{"compound": "monoclinic Ca2Pd2Ga", "space_group": "C2/c", "method": "r2SCAN", "bulk elastic modulus [GPa]": 68}
{"compound": "rhombohedral Au5Sn4Sb", "space_group": "R-3m", "method": "r2SCAN", "density [g/cc]": 11.40, "E_compound − E_competing phases [meV atom⁻¹]": 37, "cohesive energy E_c [eV/atom]": 3.35, "total DOS at the Fermi energy [per eV per atom]": 0.45}
{"compound": "monoclinic Mg2Nb2VO8", "space_group": "C2/c", "method": "r²SCAN+U, with HSE06's ε∞", "highest zone-centre phonon wavenumber with the longitudinal-optical (LO) correction [cm^-1]": 840, "zero-frequency birefringence": 0.848}
{"compound": "orthorhombic LaTiO3", "method": "r²SCANh", "net spin moment [μ_B/atom]": 0.00, "measured": "LaTiO3 (phase not stated): saturation moment per atom 0.0014 μB (polycrystal, 4.2 K, weak ferromagnet, approximate value)"}
{"compound": "FeZn2", "space_group": "Cmcm", "method": "r2SCAN", "density [g/cc]": 7.90, "E_compound − E_competing phases [meV atom⁻¹]": 6, "cohesive energy E_c [eV/atom]": 2.55, "total DOS at the Fermi energy [per eV per atom]": 0.31}
{"compound": "orthorhombic CaAg3Ga2", "space_group": "Cmmm", "system": "(131) surface", "method": "r2SCAN", "work function φ [eV]": 3.91}
{"compound": "tetragonal Mn2Ga3", "space_group": "P4/m", "system": "(121) surface", "method": "r2SCAN", "work function φ [eV]": 4.40}
{"compound": "tetragonal Ag2CuTaTe4", "space_group": "P-42m", "method": "Boltzmann equation in r²SCAN", "relative coherence contribution to the lattice thermal conductivity at 300 K (BTE, r2SCAN) [%]": 1.49, "κ_L,max/κ_L,min (r2SCAN, 300 K)": 1.38, "lowest directional κ_L at 300 K (r2SCAN) [W m-1 K-1]": 2.37, "mode-averaged phonon linewidth normalized by frequency at 300 K with the r2SCAN meta-GGA [%]": 2.5, "mean κ_lat at T = 300 K obtained by solving the phonon Boltzmann equation with r2SCAN force constants [W m-1 K-1]": 2.67}
{"compound": "Fe8Si", "space_group": "I4/mmm", "method": "r2SCAN", "max. atomic moment [Bohr magnetons]": 2.75, "magnetization [T]": 2.27, "absolute spin polarisation at the Fermi level [%]": 50, "energy of the lowest non-ferromagnetic order relative to the ferromagnetic state [meV per magnetic atom]": 108}
{"compound": "cubic Cd6MnO8", "space_group": "Fm-3m", "method": "Boltzmann equation in r²SCAN+U", "coherence fraction κ_C/κ_L at 300 K (r2SCAN+U, BTE) [%]": 7.00, "average frequency-normalised phonon broadening at 300 K from r2SCAN+U Boltzmann transport calculations [%]": 3.60}
{"compound": "rhombohedral AsTe3", "space_group": "R-3m", "method": "r²SCAN+rVV10", "atomic volume [Å³ per atom]": 28.4}
{"compound": "orthorhombic FeCoB", "space_group": "Fmmm", "method": "r²SCAN+DMFT at 600 K with a fixed double counting, paramagnetic, with an assumed rate for phonons", "ρ(T = 600 K) calculated within DMFT [μΩ-cm]": 71.2}